DFT results

Lu3YS6 (space group Fdd2) by r2SCAN => bulk elastic modulus 56 GPa
Ga7As3O18 (space group P-1) by r2SCAN => bulk elastic modulus 154 GPa